Calculated properties

Compound & Case & Functional & Remark & Binding energy of occupied level 7, counted from the highest, with levels of like energy grouped [eV] & Binding energy of occupied level 8, counted from the highest, with levels of like energy grouped [eV] & Binding energy of occupied level 9, counted from the highest, with levels of like energy grouped [eV] & Binding energy of occupied level 10, counted from the highest, with levels of like energy grouped [eV] & Binding energy of occupied level 11, counted from the highest, with levels of like energy grouped [eV] & Binding energy of occupied level 12, counted from the highest, with levels of like energy grouped [eV] \\
\hline
gaseous As(NEt2)2(OH) & name: bis(diethylamino)(hydroxy)arsine & G0W0@ωB97X-D3(BJ)//ωB97X-D3(BJ) & - & 12.3 & 12.7 & 12.9 & 13.1 & 13.4 & 14.0 \\
gaseous SiMe(NMe2)2 & name: bis(dimethylamido)(methyl)silicon & G0W0@ωB97X-D3(BJ)//ωB97X-D3(BJ) & not checked against measurements & 11.7 & 12.2 & 13.0 & 13.7 & 14.0 & 15.0 \\